First-principles data

Task: estimate the DFT-HSE06 result for In₂B₂N₃As (space group P3m1) (remark: doubtful: it includes the strain energy of another functional's geometry).
Answer: heat of formation 0.00 eV/atom

Task: estimate the DFT-PBEsol result for AlCu₂Ni₂Ti₃ (space group Pmm2).
Answer: heat of formation -0.28 eV/atom

Task: estimate the SevenNet-0 (machine-learned potential) result for Y2Si2O7 (space group P21/m).
Answer: heat of formation -3.26 eV/atom

Q: What does SevenNet-l3i5 (machine-learned potential) give for AlGaHgSe₃Te (space group P1)?
A: The heat of formation is -0.53 eV/atom.

Q: What does DFT-r2SCAN give for Ti₂Co₄GeAl (space group P4/mmm)?
A: The heat of formation is -0.46 eV/atom.

Q: What does DFT-PBEsol give for ZnRu₃ (space group Imm2)?
A: The heat of formation is 0.14 eV/atom.

Task: estimate the MACE-MPA-0 (machine-learned potential) result for Sc₂CO (space group R3̄m).
Answer: heat of formation -1.83 eV/atom

Q: What does DFT-r2SCAN give for Ag2HgSnSe4 (space group Pmn21)?
A: The heat of formation is -0.29 eV/atom.

Task: estimate the PET-MAD-S 1.6 (machine-learned potential) result for NaCuS (space group P63/mmc).
Answer: heat of formation -0.84 eV/atom

Q: What does DFT-HSE06 give for IrFeO₄ (space group I4₁md)?
A: The heat of formation is -0.96 eV/atom.

Task: estimate the mBEEF result for CdAuKSe₂ (space group P2/c).
Answer: heat of formation -0.79 eV/atom

Task: estimate the DFT-r2SCAN result for Cd₃Ag₃Mg₂ (space group P6̄m2).
Answer: heat of formation -0.12 eV/atom

Q: What does DFT-r2SCAN give for NiRb₄O₄ (space group C2/m)?
A: The heat of formation is -1.22 eV/atom.

Task: estimate the RPA@r2SCAN result for Hf₂N (dihafnium nitride) (space group P4₂/mnm).
Answer: heat of formation -1.22 eV/atom

Q: What does MACE-MPA-0 (machine-learned potential) give for BiLuBa₂O₆ (space group Fm3̄m)?
A: The heat of formation is -2.61 eV/atom.

Q: What does DFT-HSE06 give for AlGaZnSe₃Te (space group P1) (remark: doubtful: it includes the strain energy of another functional's geometry)?
A: The heat of formation is -0.78 eV/atom.

Q: What does DFT-r2SCAN give for SnZn2SeTe2 (space group P3m1)?
A: The heat of formation is -0.40 eV/atom.

Task: estimate the RPA@r2SCAN result for Zr₃MgN₄ (space group Pm3̄m).
Answer: heat of formation -1.71 eV/atom

Q: What does vdW-DF2 give for PtSn₂NbS₈ (space group P2/m) (remark: doubtful: it includes the strain energy of another functional's geometry)?
A: The heat of formation is -0.52 eV/atom.

Task: estimate the DFT (LDA) result for B₂AsN (space group R3m) (remark: doubtful: it includes the strain energy of another functional's geometry).
Answer: heat of formation -0.09 eV/atom

Q: What does DFT (LDA) give for Tl₂PbCaSe₂Cl₂ (space group R3m) (remark: doubtful: it includes the strain energy of another functional's geometry)?
A: The heat of formation is -1.23 eV/atom.

Task: estimate the DFT-r2SCAN result for Bi₄Ag₂Ba₃ (space group C2/m).
Answer: heat of formation -0.72 eV/atom

Q: What does DFT-r2SCAN give for SnMg₄Sr₄Ge₃ (space group Pm)?
A: The heat of formation is -0.63 eV/atom.

Q: What does DFT-PBEsol give for Ga2AlNAs2 (space group P-3m1)?
A: The heat of formation is 0.07 eV/atom.

Q: What does mBEEF give for C15 Co₂Ta?
A: The heat of formation is -0.15 eV/atom.

Q: What does SevenNet-0 (machine-learned potential) give for Ti2GeSiO8 (space group I-4)?
A: The heat of formation is -2.50 eV/atom.

Task: estimate the MACE-MPA-0 (machine-learned potential) result for AlNi₂CaAs (space group I4̄m2).
Answer: heat of formation -0.46 eV/atom

Task: estimate the MACE-MPA-0 (machine-learned potential) result for Ba₄Ge₂N₄Br₂ICl (space group P1).
Answer: heat of formation -1.11 eV/atom

Task: estimate the DFT-r2SCAN result for NiCoRu₆ (space group Pm3̄).
Answer: heat of formation 0.39 eV/atom

Task: estimate the DFT-PBEsol result for SrCaTi2N4 (space group P4mm).
Answer: heat of formation -1.53 eV/atom

Task: estimate the PET-OMat-S (machine-learned potential) result for Sn₂AuCu₉ (space group P4/mmm).
Answer: heat of formation 0.01 eV/atom

Task: estimate the DFT-r2SCAN result for Cd₄MgS₂Se₃ (space group R3m).
Answer: heat of formation -0.92 eV/atom